First-principles data

Compound, Symmetry, System, Theory, Result, experimental value
CsBr, Pm-3m, at the lattice parameters of TlBr, PBE0, calculated electronic band gap 7.26 eV, "unstrained CsBr (CsCl type, Pm-3m): band gap = 7.3 eV (mostly low-temperature values)"
β-Ge3N4, P63/m, +1% biaxial strain in the (0001) plane, HSE06@PBE, calculated smallest valence-to-conduction band gap at the same k-point 3.357 eV, -
ThFe4Al8, I4/mmm, -, PET-OMat-S (machine-learned potential), second-order elastic constant C44 63.17 GPa; Poisson's ratio ν_H in the Hill approximation 0.222; polycrystalline longitudinal sound velocity 6.347 km/s; polycrystalline transverse sound velocity 3.795 km/s; Θ_D (elastic) 507.0 K, -
SnSi2O6, C2, -, PBE0, calculated electronic band gap 5.80 eV, -
TaWCN, Pmn21, -, DFT (LDA), E_f -0.83 eV atom⁻¹, -
L12 AuAg3, Pm-3m, -, DFT (r2SCAN), lowest zone-center optical phonon frequency (negative if imaginary) 96.46 1/cm, -
ordered Si0.25Ge0.75O2, C2, +2% uniaxial deformation along [100], DFT-PBEsol, average electron effective mass 0.51 m₀, -
ordered InSe0.75S0.25, -, "atomically thin sheet, in-plane ε_xx = ε_yy = +2.4%", DFT-PBEsol, average electron effective mass 0.18 m₀, -
Zn3P2, P-3m1, -, PBEsol+D3(BJ), calculated electronic band gap 0.00 eV, "Zn3P2 (P42/nmc): band gap = 1.5 eV (300 K, direct)"
TiSi4C5, P3m1, -, DFT-PBEsol, volume 10.8 Å³/atom, -
MnP-type FeAs, Pnma, "under biaxial strain of +1.5% in the (100) plane, other dimensions fixed", DFT-PBE, magnetic moment per atom 0.00 Bohr magnetons per atom, -
HfSnAg2O4, Cm, -, rev-vdW-DF2, E_f -1.70 eV atom⁻¹, -
Pt5InP, P4/mmm, -1% biaxial strain in the (110) plane, DFT-PBE, D(E) averaged from about 0.2 eV below to about 0.2 eV above E_F 0.183 states/eV per atom; elastic strain energy 3.931 meV atom⁻¹; mean in-plane stress (negative in compression) -3.913 GPa, -
ordered Hg0.2Zn0.8Se0.8Te0.2, Imm2, under biaxial strain of -1.2% in the (001) plane, PBEsol+D3, calculated electronic band gap 0.60 eV, -
Ba3SrNb2O9, P-3m1, +3% biaxial strain in the (0001) plane, DFT (LDA), calculated electronic band gap 2.57 eV, -
GaIn2N2As, Imm2, -, PBE+D3(BJ), lowest zone-center optical phonon frequency (negative if imaginary) 78.14 1/cm, -